When gaseous SnMeEt (name: ethyl(methyl)tin) is calculated with binary-encounter-Bethe (BEB) theory on G0W0 levels//ωB97X-D3(BJ) (remark: not checked against measurements), the electron energy at the peak of the ionization cross section is 62 eV.